Simulation summary

An N atom (in C7H18NSi, which has no bond to the surface; bonded to H, 2 C and Si; donating an H bond to O) of reacted trimethyl(pyrrolidino)silane (turned into C7H18NSi (with H from the slab, with no bond to the surface)) on (001)-oriented anatase TiO₂ after surface hydroxylation (4.7 × 10¹⁴ terminal OH groups/cm²) (coverage 0.78 per nm²) was studied in r²SCAN ΔSCF on r²SCAN+rVV10 geometries (remark: not checked against measurements; the real surface's full reconstruction is left out; other products may be lower), where its core-level N 1s binding-energy shift (relative to N bonded to 2 C and Si in gaseous SiMe3(NC4H8)) equals 2.98 eV, its initial-state part of the N 1s shift (relative to N bonded to 2 C and Si in gaseous SiMe3(NC4H8)) equals 4.01 eV and its final-state (screening) part of the N 1s shift (relative to N bonded to 2 C and Si in gaseous SiMe3(NC4H8)) equals -1.03 eV.

Within ωB97M-V//ωB97X-D3(BJ), the gas-phase abstraction Rh(MeCp)(chd) + CH3 → Rh(cyclo[CH2CHCHCHCHCH])(MeCp) + CH4 (chd: 1,3-cyclohexadiene) (remark: this method missed its lab check on activation energies) is found to have an enthalpy of activation at 298 K (doublet pathway, from separated reactants) of 31.6 kJ mol⁻¹.

Within RPBE//rev-vdW-DF2, the reaction SiH4* → SiH3* + H* on Si/Ti-terminated Ti5Si3(0001) (remark: not checked against measurements; the program warned about an electronic state) is found to have a reaction energy with each species adsorbed separately of -0.98 eV.

Within PBEsol on HSE06 geometries, a Zn–Te defect pair (Zn_{Si}–Te_{Si}) in diamond cubic elemental silicon (space group Fd3̄m, No. 227) (charge +1, spin 1/2, about Cs symmetry, nucleus: Zn with 3 Si at 2.32 to 2.39 Å and 1 Te at 2.69 Å, part of the defect, 2.39 Å from the atom with the most spin) (remark: probably depends on the cell's size; the sign means little, as η is near 1) is found to have a CQ(⁶⁷Zn) of -31.7 MHz.